Task: estimate the LAK ΔSCF on r²SCAN geometries result for a Ga atom (with a share of the trapped electrons; neighbours O at 1.91, 1.95 and 2.01 Å; nearest metal Ga at 2.45 Å; 1.63 Å from the defect) at an O vacancy holding one H (charge -1; as H on metal; the missing O was bonded to 3 Ga; nearest metals Ga at 1.1 Å, Ga at 1.6 Å, Ga at 2.5 Å, Ga at 3.1 Å and Ga at 3.4 Å) in Ga2O3 in the amorphous state (remark: not checked against measurements; a learned potential made the glass; metals trap two of the electrons, and in HSE06 such forms are almost never as stable as charge +1; without the cell's charged background, about 0.2 eV higher per unit of positive charge).
Answer: EB(Ga 2p) − ⟨EB(Ga 2p, defect-free film)⟩ -0.02 eV

Q: What does HSE06 ΔSCF on r²SCAN geometries give for a Ga atom (neighbours O at 1.82, 1.83, 1.86 and 1.92 Å; nearest metal Zn at 3.03 Å; 2.09 Å from the defect) at an O vacancy (charge +2; the missing O was bonded to 1 In, 2 Ga and 1 Zn; nearest metals Ga at 2.1 Å, Ga at 2.2 Å, In at 2.7 Å, Ga at 3.0 Å and Zn at 3.1 Å) in non-crystalline In–Ga–Zn oxide with [In]:[Ga]:[Zn] = 2:1:1 (remark: not checked against measurements; a learned potential made the glass; includes a lasting rearrangement of the glass; without the cell's charged background, about 0.2 eV higher per unit of positive charge)?
A: The EB(Ga 2p) − ⟨EB(Ga 2p, defect-free film)⟩ is 0.17 eV.

Task: estimate the HSE06 ΔSCF on r²SCAN geometries result for a Ga atom (neighbours O at 1.82, 1.84 and 1.87 Å; H at 1.62 Å; nearest metal Ga at 3.06 Å; 1.62 Å from the defect) at an O vacancy holding two H (charge +2; as one H on metal and a hydroxyl; the missing O was bonded to 3 In and 1 Ga; nearest metals Ga at 1.9 Å, In at 2.3 Å, In at 2.4 Å, In at 2.6 Å and In at 3.5 Å) in amorphous InGaZnO4 of low density (5.53 g/cm³) (remark: not checked against measurements; a learned potential made the glass; includes a lasting rearrangement of the glass; without the cell's charged background, about 0.2 eV higher per unit of positive charge).
Answer: EB(Ga 2p) − ⟨EB(Ga 2p, defect-free film)⟩ 0.37 eV

Q: What does LAK ΔSCF on r²SCAN geometries give for a Ga atom (neighbours O at 1.84, 1.92, 1.95, 2.02 and 2.17 Å; nearest metal Zn at 3.08 Å; 2.49 Å from the defect) at interstitial H (charge +1; as a hydroxyl; nearest metals Ga at 2.5 Å, Zn at 2.6 Å, In at 2.8 Å, In at 2.8 Å and In at 3.0 Å) in amorphous In-Ga-Zn oxide (In:Ga:Zn = 2:2:1) (remark: not checked against measurements; a learned potential made the glass; without the cell's charged background, about 0.2 eV higher per unit of positive charge)?
A: The EB(Ga 2p) − ⟨EB(Ga 2p, defect-free film)⟩ is 0.47 eV.